Simulation summary

* β-Si₃N₄(0001) surface with 6.0 NH₂ and 6.0 NH groups per nm², etch step (*N)2SiF2 + HF(g) + HF(g) → (*N)SiF3 + *NH + HF(g) (HF breaking the Si-N back bond, with a second HF as the proton's relay; once the site has reacted with 1 HF; the site also has a dative bond to *NH2), 1.50 nm^2 surface supercell: HSE06-D3(BJ)//r²SCAN+rVV10 (remark: not checked against measurements; a proton is already shared or passed in the adsorbed state) E_ads of both molecules together before reaction (negative if bound) -1.56 eV
* planar-constrained layered hexagonal phase of AlN with yttrium occupying entire c-axis columns at a cation fraction of 16.7%, fully relaxed Al₄₀Y₈N₄₈ supercell: r²SCAN+rVV10 (remark: not checked against measurements) a 3.378 Å, c 4.446 Å
* the reaction Al(CH3CH(CH2)CH3)Cl* → AlCl* + CH3CH(CH2)CH3* on Al-terminated Ni2Al3(10-11): optB88-vdW//rev-vdW-DF2 (remark: this method puts whole depositions too far uphill) energy of reaction with all species adsorbed separately -0.39 eV
* bare w-ZnO(101̄0), Cl atom (in Cl3Si; bonded to Si; Cl-Si 2.07 Å; one of 2 alike) of the adsorbed product of the step Si2Cl6 → SiCl3* + SiCl3* (SiCl3 = trichlorosilyl), adsorption density 0.75 nm⁻²: PBEsol ΔSCF on r²SCAN+rVV10 geometries (remark: its lab check passed, but had no case like this; the product may have lower forms) Cl 2p3/2 BE (vs. E_vac of the adsorbate-free surface, one-point calibration to experiment) 204.51 eV
* HCOOH on an aminated monoclinic HfO₂(001) slab with 3.8 bridging NH₂ and 3.8 bridging OH per nm², undissociated, 0.95 molecules/nm²: ωB97M-V//r²SCAN+rVV10 (remark: not checked against measurements; the surface is metastable, as it has a lower form; at best metastable, as a reacted form is lower in r2SCAN+rVV10) adsorption energy E_ads (negative = exothermic) -0.94 eV
* SiO₂(101) (α-cristobalite, 4.9 single silanols/nm²), band of the symmetric B-O stretch of OH bonded to B (mixed with the Si-O stretch of O bonded to B and Si; motion of the slab's own bonds; one mode per cell) at the reacting site before the step B-O-H* + HfCl4 → B-O-HfCl3* + HCl (earlier: BCl3 binds at O-H and loses Cl as HCl, then H2O replaces the grafted group's Cl with OH, releasing HCl (twice)), supercell cross-section 1.6 nm²: r²SCAN+rVV10 (remark: such values missed their lab check in r2SCAN+rVV10; less sure, as it couples to atoms that were held) harmonic normal-mode frequency 754 cm-1, ω_harm (D in place of H) 708 cm-1
* gas-phase protolysis Rh(EtCp)(chd) + HCl → Rh(chd)Cl + EtCpH, EtCpH: 1-ethylcyclopentadiene, chd: 1,3-cyclohexadiene: PBE0-D3(BJ)//ωB97X-D3(BJ) (remark: the same calculation in ωB97M-V missed its lab check on activation energies; the saddle lies below the separated products) singlet TS enthalpy relative to isolated reactants (T = 298 K) 73.2 kJ/mol
* unsupported ML h-BN, one impact of a neutral 25 eV H atom, incident along the normal, aimed at a point 0.1 Å from the highest B atom, on a line that passes 0.10 Å from B at the top and 1.38 Å from N at the top, slab at 0 K, at the moment of the greatest force on the projectile: r²SCAN+rVV10 on r²SCAN geometries (remark: not checked against measurements; one trajectory, not a mean) potential energy U, with U = 0 for the slab at rest and the projectile infinitely far away 22.76 eV
* Ruddlesden-Popper Sr5Ti4O13 with 1 La for Sr and 1 Al for Ti in 2 formula units, lowest arrangement found, stress-free, space group P1, the ideal Ruddlesden-Popper cell's axes a ≤ b, single domain at 0 K and fixed strain: PBEsol (remark: the same calculation in r2SCAN+rVV10 missed its lab check; functionals disagree on whether it's polar; the cell is polar, so this may be a frozen ferroelectric's response) average static dielectric constant 143, zero-frequency relative permittivity along a 165, static permittivity in the b direction 228, static k value in the c direction 36.8
* clean Co(0001) surface, Cl atom (in Cl4W; bonded to W, and to Co of the surface; one of 3 alike) of the adsorbed product of the step WCl5 → WCl4* + Cl*, adsorption density 1.19 nm⁻²: r²SCAN on r²SCAN+rVV10 geometries (remark: the program warned about the relaxation's electronic state; the product may have lower forms) net Bader charge of the chlorine atom in the ground state -0.55 e, Bader charge on core-ionised Cl, counting the hole's positive charge -0.02 e, increase in the adsorbate's Bader electron population with the core hole (an overestimate of the charge transfer) 0.72, full span of initial-state Cl 2p3/2 XPS shifts within the set of like atoms (highest − lowest) 0.27 eV
* vapor-phase conversion of ReF₆ to Re(N(CH₃)₂)F₅ by protonolysis with HN(CH₃)₂ (byproduct HF): ωB97M-V//ωB97X-D3(BJ) transmission coefficient κ (Eckart tunneling, highest TS, 100 °C) 1.1, transmission coefficient κ (Eckart tunneling, highest TS, 200 °C) 1.1, transmission coefficient κ (Eckart tunneling, highest TS, 300 °C) 1, transmission coefficient κ (Eckart tunneling, highest TS, 400 °C) 1
* SiO₂/Si₃N₄, N atom (bonded to 1 N at 1.45 Å and 2 Si at 1.69 to 1.73 Å; 2.6 Å from the defect's centre; 5.2 Å into the amorphous Si3N4 from the interface) at interstitial O (charge 0; 2.9 Å into the amorphous Si3N4 from the interface) in a stack: r²SCAN ΔSCF on HSE06 geometries (remark: atoms' shifts narrowly missed their lab check; one small model of the interface; atoms move off their sites) N 1s core-level shift relative to the same atom in the defect-free structure 1.27 eV